Computed values

PBE predicts that VTa₂MoO₈ in Cm (ε_biax = -0.5% in the (001) plane) has a longest distance from Mo to its first shell of neighbours of 1.773 Å and a strain normal to the (001) plane of 0.448 %.